Computed values

Within r2SCAN+rVV10, CsAuSnS3 (C2/m) is found to have a magnitude of e²qQ/h at the Au site of 774 MHz and a highest pure quadrupole resonance frequency of gold of 387 MHz.
Within r²SCAN, tetragonal Sc2Pd9Au (P4/mmm) is found to have a magnitude of e²qQ/h at the Au site of 21.1 MHz and a highest pure quadrupole resonance frequency of gold of 10.5 MHz.